DFT results

Calculations on aluminum-site platinum (Pt<sub>Al</sub>) (site 2 of 2) in D022 tantalum trialuminide (1/27 substitution) with optB86b-vdW (remark: doubtful: it includes the strain energy of another functional's geometry) yield a substitution energy of -0.92 eV. Calculations on gallium-site zinc (Zn<sub>Ga</sub>) in RhPtGa<sub>4</sub> in P4/mmm (1/16 substitution) with r2SCAN yield a substitution energy of 0.29 eV. With SevenNet-l3i5 (machine-learned potential), we obtain for chromium-site beryllium (Be<sub>Cr</sub>) (12-fold site) in Cr<sub>23</sub>C<sub>6</sub> in Fm-3m (1/23 substitution) a substitution energy of -0.50 eV. Calculations on iodine-site selenium (Se<sub>I</sub>) (site 2 of 2) in ordered NaBr<sub>0.2</sub>I<sub>0.8</sub> in I4/mmm (1/12 substitution) with r2SCAN yield a substitution energy of 2.38 eV.